Computed values

polar orthorhombic (space group No. 29) Hf0.5Zr0.5O2 co-substituted with Gd (3.12% of cation sites) and Ga (3.12% of cation sites) plus compensating O-site vacancies (1.56% of O sites), all stresses relaxed to zero, one SQS model Hf15Zr15GdGaO63, homogeneous (not domain-wall) switching with polar and spacer layers swapped by r2SCAN+rVV10 → mean anion–cation relative displacement 0.523 Å, effective charge of an anion over its travel -1.96 e
Ba-substituted polar orthorhombic HfO2 with Ba on 3.12% of cation sites and 1.56% of the O sites vacant to compensate it, (001) layer under equibiaxial strain of +2%, one Hf31BaO63 special quasi-random cell, domain-wall-free switching with interchange of spacer and polar sublayers by r2SCAN+rVV10 → mean anion–cation relative displacement 0.488 Å, effective charge of an anion over its travel -1.86 e
Zr-doped wurtzite Al0.75Sc0.25N with Zr on 12.5% of cation sites and charge-compensating vacancies on 4.17% of cation sites, unstressed, one Al28Sc12Zr6N48 SQS, uniform polarity inversion across the flat-layer hexagonal state by r2SCAN+rVV10 → mean anion–cation relative displacement 0.868 Å, effective charge of an anion over its travel -3.04 e
HfO2 in the polar orthorhombic Pca2_1 phase, (111) thin film, +2% biaxial misfit strain, collective polarization reversal with O²⁻ moving across the cation layers, via space group Pbcm by r2SCAN+rVV10 → mean anion–cation relative displacement 0.737 Å, effective charge of an anion over its travel -2.05 e
Sc-substituted polar orthorhombic Hf0.5Zr0.5O2 with Sc on 6.25% of cation sites and 1.56% of the O sites vacant to compensate it, biaxially strained (-2%) (001) film, single Hf15Zr15Sc2O63 SQS, coherent polarization reversal, O-crossing path through Pbcm (cation planes traversed) by r2SCAN+rVV10 → mean anion–cation relative displacement 0.694 Å, effective charge of an anion over its travel -1.96 e
polar orthorhombic (Pca21) Hf0.5Zr0.5O2 with Fe on 18.8% of the cation sites and compensating vacancies on 4.69% of the O sites, stress-free, one quasi-random Hf13Zr13Fe6O61 cell, uniform polarization reversal with the polar and spacer layers swapping roles by r2SCAN+rVV10 (remark: includes an atom's hop to another site; an electronic state is unsure) → mean anion–cation relative displacement 0.454 Å, effective charge of an anion over its travel -1.98 e
Ca-substituted polar orthorhombic Hf0.5Zr0.5O2 with Ca on 3.12% of cation sites and 1.56% of the O sites vacant to compensate it, (111) layer under equibiaxial strain of -3%, one Zr16Hf15CaO63 special quasi-random cell, domain-wall-free switching with interchange of spacer and polar sublayers by r2SCAN+rVV10 → mean anion–cation relative displacement 0.536 Å, effective charge of an anion over its travel -1.98 e
Lu-substituted polar orthorhombic ZrO2 with Lu on 6.25% of cation sites and 1.56% of the O sites vacant to compensate it, zero external stress, single Zr30Lu2O63 SQS cell, concerted ferroelectric switching by O migration across the cation layers via Pbcm by r2SCAN+rVV10 → mean anion–cation relative displacement 0.715 Å, effective charge of an anion over its travel -2.01 e
Mg-Ta co-doped wurtzite AlN with 16.7% Mg and 8.33% Ta on the cation sites, (0001) layer under equibiaxial strain of -2%, one Al36Mg8Ta4N48 special quasi-random cell, domain-wall-free polarity inversion through the h-BN-like layered structure by r2SCAN+rVV10 → mean anion–cation relative displacement 1.247 Å, effective charge of an anion over its travel -2.95 e